Simulation summary

Calculations on the etch step (*Ge)2SiF2 + HF(g) → (*Ge)SiF3 + *GeH (HF breaking the Si-Ge back bond; once the site has reacted with 1 F2; Ge in place of two of the site's Si neighbours) on mono-F-terminated Si(100)-(2×1) (one F bonded to each dimer atom) (surface unit cell of 1.18 nm²) with r2SCAN+rVV10 yield an equilibrium length of the newly formed Si-F bond in the optimized product structure of 1.59 Å and an equilibrium length of the newly formed Ge-H bond in the optimized product structure of 1.53 Å. With r2SCAN+rVV10, we obtain for the etch step (*NH)3SiF + HF(g) + NH3(g) → (*NH)2SiF2 + *NH2 + NH3(g) (HF breaking the Si-N back bond, with NH3 as the proton's relay; NH in place of three of the site's O neighbours) on α-cristobalite SiO2(101) with 4.9 single silanols per nm² (1.63 nm² cell) an equilibrium length of the newly formed Si-F bond in the optimized product structure of 1.59 Å and an equilibrium length of the newly formed N-H bond in the optimized product structure of 1.01 Å. With r2SCAN+rVV10, we obtain for the etch step (*Ge)(*Si)SiF2 + F2(g) → (*Si)SiF3 + *GeF (F2 breaking the Si-Ge back bond; once the site has reacted with 1 F2) on Si0.5Ge0.5(100)-(2×1), with one F on each dimer atom (Si centre initially coordinated by F at 1.59 and 1.59 Å, Si at 2.34 Å and Ge at 2.38 Å, 1.22 nm² supercell) (remark: one random arrangement of the alloy) an equilibrium length of the newly formed Si-F bond in the optimized product structure of 1.62 Å and an equilibrium length of the newly formed Ge-F bond in the optimized product structure of 1.86 Å. With r2SCAN+rVV10, we obtain for the etch step (*N)2(*NH)Si(OH) + HF(g) → (*N)2(*NH)SiF + H2O(g) (HF replacing OH) on β-Si3N4(0001) with 6.0 NH2 and 6.0 NH per nm² (1.50 nm² cell) a Si–F distance of the newly created bond at the product geometry of 1.61 Å.